DFT results

Compound & Theory & Remark & Result \\
\hline
Σ11 (441)/(-2-25)[1-10] asymmetric tilt grain boundary in diamond-cubic Si & HSE06 hybrid DFT & not checked against measurements & γ$_{GB}$ 0.717 J m⁻² \\
the asymmetric 50.1° grain boundary (2 -3 0)/(-2 8 -7) (Σ39) in L12 Ni3Si & r2SCAN meta-GGA & not checked against measurements & γ$_{GB}$ 1.5 J m⁻² \\
Σ3 (111)[1$\bar{1}$0] symmetric tilt grain boundary in fcc Ag & RPBE & the same calculation in r2SCAN missed its lab check; sensitive to the k-points & γ$_{GB}$ 0.005 J m⁻² \\
asymmetric 33.6° grain boundary (-2 -13 5)/(-3 -3 2) (Σ33) in CsCl-type NiAl & RPBE & not checked against measurements & γ$_{GB}$ 1.06 J m⁻² \\
symmetric Σ9 [1$\bar{1}$0] tilt grain boundary with (114) boundary plane in fcc Ir & DFT (PBEsol) & the same calculation in r2SCAN missed its lab check; a lower structure may exist & γ$_{GB}$ 1.736 J m⁻² \\
the asymmetric 35° grain boundary (7 -9 2 13)/(-5 -1 6 17) in hcp Ru & RPBE & not checked against measurements & γ$_{GB}$ 2 J m⁻² \\
Σ3 [1$\bar{1}$0] tilt ATGB in fcc Rh with (331) and (5 5 11) terminating planes & RPBE & the same calculation in r2SCAN missed its lab check & γ$_{GB}$ 0.596 J m⁻² \\
Σ29 (423)[11-2] symmetric tilt grain boundary in CsCl-type RuAl & DFT (PBEsol) & not checked against measurements & γ$_{GB}$ 1.511 J m⁻² \\
Σ9 (221)[1-10] symmetric tilt grain boundary in fluorite CoSi2 & DFT (PBEsol) & not checked against measurements; may include another fault beside the boundary; a lower structure may exist & γ$_{GB}$ 0.947 J m⁻² \\
(41$\bar{5}$2) TB in WC (WC type) & RPBE & not checked against measurements & γ$_{GB}$ 3.605 J m⁻² \\
(31$\bar{4}$1) twin boundary in A3 Ti & RPBE & the same calculation in r2SCAN missed its lab check; may depend on the cell's size; the boundary is a wide layer & γ$_{GB}$ 0.579 J m⁻² \\
Σ31 (651)[-111] symmetric tilt grain boundary in CsCl-type IrAl & RPBE & not checked against measurements & γ$_{GB}$ 1.084 J m⁻² \\
Σ19 (331)[1-10] symmetric tilt grain boundary in diamond-cubic Ge & HSE06 hybrid DFT & not checked against measurements & γ$_{GB}$ 0.273 J m⁻² \\
Σ27 (552)[1-10] symmetric tilt grain boundary in fcc Al & r2SCAN meta-GGA & this method missed its lab check & γ$_{GB}$ 0.639 J m⁻²; V$_{exc}$ per unit area 0.42 Å \\
the (301)[010] symmetric tilt grain boundary in rutile TiO2 & HSE06 hybrid DFT & not checked against measurements; may depend on the cell's size & γ$_{GB}$ 0.162 J m⁻² \\
Σ21 (4-21)[11-2] symmetric tilt grain boundary in bcc Nb & RPBE & the same calculation in r2SCAN missed its lab check & γ$_{GB}$ 1.157 J m⁻² \\
the Σ97 (5 5 12)[1-10] symmetric tilt grain boundary in bcc W & DFT (PBEsol) & the same calculation in r2SCAN missed its lab check & γ$_{GB}$ 2.020 J m⁻² \\
the Σ13 (320)[001] symmetric tilt grain boundary in rock-salt TiC & r2SCAN meta-GGA & not checked against measurements & γ$_{GB}$ 2.464 J m⁻²; V$_{exc}$ per unit area 0.14 Å \\
the asymmetric 47° grain boundary (-3 7 -6)/(-3 1 -6) in C11b WSi2 & DFT (PBEsol) & not checked against measurements; a lower structure may exist & γ$_{GB}$ 2.23 J m⁻² \\
Σ75 (7-51)[11-2] symmetric tilt grain boundary in bcc Mo & r2SCAN meta-GGA & this method missed its lab check & γ$_{GB}$ 2.057 J m⁻²; V$_{exc}$ per unit area 0.20 Å \\
the asymmetric 70.5° tilt grain boundary about [110], (0 0 1)/(-2 2 1) in fcc Cu & RPBE & not checked against measurements; a lower structure may exist; sensitive to the k-points & γ$_{GB}$ 0.53 J m⁻² \\
(22$\bar{4}$1) twin in TaN (WC prototype) & r2SCAN meta-GGA & not checked against measurements & γ$_{GB}$ 3.107 J m⁻²; grain boundary expansion (excess volume per unit area) 0.35 Å \\
Σ11 (7 7 10)/(1 1 14)[1-10] asymmetric tilt grain boundary in bcc Ta & RPBE & the same calculation in r2SCAN missed its lab check; a lower structure may exist; may depend on the cell's size & γ$_{GB}$ 1.273 J m⁻² \\
m-HfO$_2$ (103) twin boundary & r2SCAN meta-GGA & not checked against measurements; a lower structure may exist; may depend on the cell's size & γ$_{GB}$ 1.585 J m⁻²; grain boundary expansion (excess volume per unit area) 0.70 Å \\